NbCoO$_3$ (space group #148) by rMS-RPBEl (remark: not the ground state; doubtful: it includes the strain energy of another functional's geometry) → ΔH$_f$ -1.71 eV per atom
Sr2CdZnO2S2 (space group P3m1) by LDA+U → V/N 19.1 Å3/atom